With PBEsol, we obtain for the (101) surface of PtCu4 [I4/mmm] (10.8 Å film) an electronic DOS in a window of about ±0.2 eV centered on the Fermi energy of 0.397 states/eV per atom. With HSE06, we obtain for magnesium on the titanium site in TiSi2 (titanium disilicide) [P3212, no. 153] (substituted fraction x = 1/9) an electronic DOS in a window of about ±0.4 eV centered on the Fermi energy of 0.306 states/eV per atom.